| Compound | Space group | System | Functional | Remark | Result |
|---|---|---|---|---|---|
| InP (F-43m) with 6.25% of the P atoms replaced by Te (1.2×10²¹ cm⁻³) | - | periodic array of neutral dopants, at the undoped r2SCAN+rVV10 lattice, no spin-orbit coupling | HSE06 on r²SCAN geometries | not checked against measurements | rigid-band Fermi level above the CBM of the pristine host at the same electron density 1.088 eV; N(E_F) of the undoped host with rigid bands filled to the same electron concentration 7.3e+21 per eV per cm³ |
| gas-phase reaction Ga(NH2) → Ga + NH2 | - | - | ωB97M(2)//PBE0-D3(BJ) | not checked against measurements | bond dissociation energy at 298 K (as an enthalpy) 364.8 kJ/mol |
| near-interface oxygen vacancy in a-HfO2/a-InGaZn4O7 | - | 2.0 Å into the amorphous InGaZn4O7 from interface 2, at a site bonded to 1 Ga + 1 In + 2 Zn | HISS | one site in one model; one charge is only metastable; the defect moves or rebonds away from this site; includes a wider rearrangement of the stack; not converged with the cell's size; a lower structure may be missing; the same calculation in HSE06 missed its lab check | trap energy E_T − E_V for the +2/+1 transition, with respect to the a-InGaZn4O7 valence band 4.56 eV |
| polar Pca2₁ phase of Hf0.5Zr0.5O2 with 6.25 cat.% C | - | stress-free, one quasi-random Hf15Zr15C2O64 cell | PBEsol | - | ε_r^S (static, mean) 22.7; clamped static relative permittivity along a (long axis) 20.5; κ along b (static, fixed strain) 23.4; static relative permittivity ε_r along the polar c-axis at constant strain 24.2 |
| amorphous InGaZnO4 | - | O atom (bonded to 1 In, 2 Ga and 1 Zn; 3.23 Å from the defect) at an O vacancy holding one H (charge +1; as H on metal; the missing O was bonded to 1 In, 1 Ga and 2 Zn; nearest metals Ga at 2.0 Å, Zn at 2.2 Å, Zn at 2.4 Å, In at 3.0 Å and Ga at 3.1 Å) | LAK on r²SCAN geometries | such values missed their lab check; a learned potential made the glass | ¹⁷O quadrupole coupling constant (C_Q) -2.44 MHz |
| reaction TiBr4* + SiH3* → TiBr3* + SiH3Br* on Si-terminated C49-TiSi2(021) (axes a < c < b) | - | - | harmonic transition-state theory on RPBE//rev-vdW-DF2 | the barrier may be too low, as DFT didn't follow the whole path; a lower minimum lies just before the saddle; DFT didn't follow the whole path | log10 of the forward rate coefficient in s⁻¹ per surface site at 200 °C, for unit coverages of the reactants 0.4; log10 of the forward rate coefficient in s⁻¹ per surface site at 300 °C, for unit coverages of the reactants 2.5; log10 of the forward rate coefficient in s⁻¹ per surface site at 400 °C, for unit coverages of the reactants 3.9 |
| clean (0001) surface of ruthenium | - | reaction Ru(cymene)(chd) → C16H21Ru* + H* (by C-H scission; Ru(cymene)(chd) = (1,3-cyclohexadiene)(p-cymene)ruthenium) at a full inhibitor layer of acetic acid (bound by AcOH → C2H3O2* + ½ H2; 7.6 per nm²), less one molecule per cell,, 1.57 nm² cell, gas at 10 Pa | transition-state theory on rev-vdW-DF2//r²SCAN+rVV10 | not checked against measurements; assumes that the H is carried off; with estimated vibrations | log10 of the net rate per site in s⁻¹ at 150 °C, for this reaction in the absence of competing ones -16.5; log10 of the net rate per site in s⁻¹ at 250 °C, for this reaction in the absence of competing ones -13.9; log10 of the net rate per site in s⁻¹ at 350 °C, for this reaction in the absence of competing ones -12.1 |
| reaction Si(CH3)3(OC(CF3)(CHC(CF3)(O)))* → hfac* + Si(CH3)3* on Cu(111) | - | hfac: hexafluoroacetylacetonate | rev-vdW-DF2 | - | Si-O bond length in the transition state (breaking bond) 2.22 Å; modulus of the imaginary harmonic frequency of the transition structure on a rigid slab 180 cm^-1; net Bader charge of the adsorbate at the transition state -1.01 e; ZPE(TS) − ZPE(reactant state) -0.04 eV |
| anatase TiO2 | I41/amd | N on O's site, charge -1, C2v symmetry, local vibrational mode: the only one | r²SCAN | may lie within the host's longitudinal optical band | KE(defect N)/KE(mode) 0.65; angle between the c axis and the displacement of the defect N atom 90 ° |
| a Si dangling bond (backed by two Si and one O) near the interface of SiO2 on Si(001) | - | 1.2 Å into the Si from interface 1, total charge 0, reaction: Si• + H2O → Si-OH + H | HSE06 | one path at one site in one model; the released atom ends up bonded, not free; an end point may not be fully relaxed; the path dips below its start; not checked against measurements | ΔE = E_final − E_initial -0.65 eV |
| gas-phase reaction Ru(thd)2(CO)2 + NH3 → Ru(NH2)(thd)(CO)2 + Hthd | - | thd: 2,2,6,6-tetramethyl-3,5-heptanedionato | ωB97M-V//PBE0-D3(BJ) | not checked against measurements; the saddle lies below the separated products; the barrier from the reactants' complex may be much higher | Δ‡H (one step, 298 K, from separated reactants) 134.2 kJ/mol; one-step Gibbs free energy barrier at 298 K and 1 bar relative to the separated reactants 179 kJ/mol; one-step Gibbs free energy barrier at 500 K and 1 bar relative to the separated reactants 210 kJ/mol; one-step Gibbs free energy barrier at 700 K and 1 bar relative to the separated reactants 242 kJ/mol |
| substitutional niobium on the tungsten sublattice of an unsupported 2H-WS2 monolayer at 2% tensile biaxial strain | - | - | rev-vdW-DF2 | such values missed their lab check | (0/+1) donor level above the valence band -0.28 eV; (0/+1) donor level below the conduction band 1.73 eV; (+1/0) charge transition level relative to the vacuum level -6.15 eV; (-1/0) acceptor level above the valence band 0.49 eV; (-1/0) acceptor level below the conduction band 0.96 eV; (0/-1) charge transition level relative to the vacuum level -5.37 eV |